Simulation summary

With LDA, we obtain for the (100) surface of CdSb [Pbca] (12.8 Å film) a surface energy γ of 0.48 J m-2.

Calculations on monoclinic In$_3$Al$_2$P$_4$Sb [Cm, No. 8] with HSE06@PBE yield a theoretical E$_g$ (direct) of 1.064 eV.

With HSE06, we obtain for the (1 0 0) RuHfSr2O6 surface [I4/m, tetragonal] (film thickness 11.4 Å) a net spin moment of 0.20 Bohr magnetons per atom.

Calculations on a two-dimensional crystal of monoclinic SnSSe [Pm, No. 6] (number of layers: 2) with PBE+D3(BJ) (remark: doubtful) yield an electron affinity (EA) of 5.07 eV.

Calculations on a (100)-oriented tetragonal CaN$_2$ surface [I4/mmm, No. 139] (9.0 Å thick layer) with PBE+D3 yield a work function φ of 2.60 eV.

With PBE, we obtain for a (001)-oriented cubic InTe surface [Fm-3m, No. 225] (12.3 Å thick layer) a DOS near E$_F$ (about ±0.2 eV) of 0.404 states/eV per atom.

Calculations on a (001)-oriented orthorhombic Ni$_2$AuSn surface [Cmcm, No. 63] (8.6 Å thick layer) with vdW-DF-cx yield a work function φ of 4.66 eV.

With revPBE, we obtain for hexagonal Ti$_3$SeS$_2$ [P-6m2, No. 187] a DOS near E$_F$ (about ±0.4 eV) of 0.367 states/eV per atom.

Calculations on the neutral point defect V$_\text{O}$ in argutite (GeO$_2$) (-0.5% biaxial strain in the (001) plane, 24-atom supercell) with PBEsol+D3(BJ) yield a theoretical width of the largest electronic gap close to E$_F$ of 1.276 eV and a theoretical E$_{LUMO}$ − E$_{HOMO}$ of 1.276 eV. As measured, undoped GeO2 (rutile, P42/mnm) has a band gap of 4.68 eV.

Calculations on InGaAlP3 [Imm2] with r²SCAN yield a directional harmonic mean hole mass ⟨1/m$_h$*⟩⁻¹ of 0.263 mₑ, a G$_H$ of 45.98 GPa and an isotropic Young's modulus in the Voigt–Reuss–Hill (VRH) scheme of 116.1 GPa.

Calculations on the point defect Sr$_\text{Na}$ in tetragonal NaI [I4/mmm, No. 139] (-1.2% (001) epitaxial strain, dopant fraction 1/16) with PBEsol yield a theoretical width of the largest electronic gap close to E$_F$ of 3.556 eV and a theoretical E$_{LUMO}$ − E$_{HOMO}$ of 0.000 eV. Measurements on undoped NaI (phase not stated) find a band gap of 5.9 eV (Tl-activated, approximate).

Calculations on the neutral point defect V$_\text{Pd}$ in hexagonal PdTe (supercell of 32 atoms) with PBEsol yield an average outward displacement of the defect's nearest neighbors of -0.028 Å and a largest atomic shift in the host crystal of 0.105 Å.